DFT results

Formula, Symmetry, Case, Theory, Remark, Maximum zone-center phonon frequency (no LO-TO splitting) [cm⁻¹]
Nb11Os, Immm, at 6 GPa, PBEsol, without LO-TO splitting, 253
ordered Cd0.6Hg0.4S, "R3m, rhombohedral", -, HSE06, without LO-TO splitting, 294